{"formula": "LaRu2In2B (lanthanum ruthenium indium boride)", "sg": "P4/mmm", "xc": "HSE06", "calculated energy band gap [eV]": 0.0}
{"formula": "Ag2PAsO6", "sg": "P-1", "xc": "PBEsol", "formation energy from the elements [eV atom⁻¹]": -1.1}
{"formula": "Ag4Sn2SeS3Te2", "sg": "P1", "xc": "HSE06", "volume [Å³/atom]": 28}
{"formula": "CsCaTlF4 (cesium calcium thallium fluoride)", "sg": "I4mm", "xc": "PBEsol", "formation energy from the elements [eV atom⁻¹]": -2.9}
{"formula": "MgNi2B2 (magnesium nickel boride)", "sg": "I4/mmm", "xc": "LDA", "average DOS within approximately ±0.2 eV of the Fermi level [states/eV per atom]": 0.528}
{"formula": "NaIn3As2Te2", "sg": "P-4m2", "xc": "PBEsol", "min. optical phonon freq. at Γ (imag. as negative) [1/cm]": 21.20}
{"formula": "K2SrMgP2 (potassium strontium magnesium phosphide)", "sg": "P-4m2", "xc": "PET-MAD-S 1.6 (machine-learned potential)", "elastic stiffness constant C44 [GPa]": 9.27, "polycrystalline Poisson's ratio ν (Hill average)": 0.278, "polycrystalline longitudinal elastic wave velocity vl [km s⁻¹]": 4.491, "polycrystalline transverse sound velocity [km s⁻¹]": 2.489, "Debye characteristic temperature from elastic data [K]": 264.8}
{"formula": "Zn2HfSiO6", "sg": "R3", "xc": "PBEsol", "formation energy from the elements [eV atom⁻¹]": -2.4}
{"formula": "YSc2InN4 (yttrium scandium indium nitride)", "sg": "R3m", "xc": "PBEsol", "bulk modulus B0 [GPa]": 192}
{"formula": "InGa", "sg": "Cmcm", "xc": "r2SCAN", "volume [Å³/atom]": 22}
{"formula": "Ga3BN3As", "sg": "P3m1", "xc": "r²SCAN+SOC", "volume [Å³/atom]": 12}
{"formula": "A15 V3Au", "sg": "Pm-3n", "case": "+2.4% biaxial (001) strain at constant perpendicular cell length", "xc": "r2SCAN", "remark": "doubtful: the average over energy may be far from the value at the Fermi level itself, and can even change the other way", "average DOS within approximately ±0.2 eV of the Fermi level [states/eV per atom]": 1.669}